First-principles data

At the r²SCAN on r²SCAN+rVV10 geometries level, a surface Ru atom (bonded to 9 Ru, and to O of the adsorbate; level with the adsorbate-free surface's top heavy atom) beside reacted MoOCl4 (split into ClMoO (on Ru) and 3 × Cl (on Ru)) on bare Ru(0001) surface (coverage 0.99 per nm²) (remark: other products may be lower) shows a Bader charge of Ru (ground state) of 0.19 e and a Bader charge of Ru (with the core hole, counting its charge) of -0.12 e.
According to r²SCAN on r²SCAN+rVV10 geometries, a surface Ru atom (bonded to H, 6 Al and 4 Ru, and to Si of the adsorbate; 0.1 Å above the adsorbate-free surface's top heavy atom; one of 2 alike) beside reacted SiH3(NiPr2) (split into C6H15NSi (on Al and Ru) and 2 × H (on Ru)) on bare, unpassivated (110) RuAl (coverage 1.00 per nm²) (remark: other products may be lower) has a Bader charge of Ru (ground state) of -1.72 e, a Bader charge of Ru (with the core hole, counting its charge) of -1.61 e and a range of the initial-state Ru 3d5/2 shifts over the like atoms (highest less lowest) of 0.06 eV.